Compound; Symmetry; System; Functional; Remark; Surface energy σ [J/m2]
La3NPBi (010); P2_1/m; 6.5 Å thick; vdW-DF-cx; doubtful: it includes the strain energy of another functional's geometry; 1.14
NbNi2Al5 (100); I4/mmm; 5.9 Å thick; MACE-MPA-0 (machine-learned potential); -; 1.73
hexagonal Ta2N (11-20); P-31m; 5.3 Å thick; r2SCAN+SOC; doubtful: it includes the strain energy of another functional's geometry; 3.34
HfMoSb4 (010); Cm; 7.2 Å thick; HSE06; doubtful: it includes the strain energy of another functional's geometry; 1.32
Zr3Rh2NiGa3 (10-10); P-62m; 6.2 Å thick; PET-OMat-S (machine-learned potential); -; 1.72
ZnNbF6 (11-20); P312; 12.5 Å thick; SevenNet-0 (machine-learned potential); -; 0.67
BaSrPtZn (11-20); R3m; 6.7 Å thick; r2SCAN; -; 0.61
CsLiCdO2 (010); P-1; 22.5 Å thick; HSE06; -; 0.47
Y2Pt2Bi (100); P4/mbm; 15.8 Å thick; BEEF-vdW; doubtful: it includes the strain energy of another functional's geometry; 1.14
ordered Ga0.5Al0.5N (010); Cm; 7.9 Å thick; PBEsol+D3; doubtful: it includes the strain energy of another functional's geometry; 2.48
U2SbN2; P-3m1; (11-20) surface, 3.8 Å film; HSE06; doubtful: it includes the strain energy of another functional's geometry; 0.92
Ta2NbWC2 (11-20); P3m1; 9.3 Å thick; r2SCAN; -; 3.59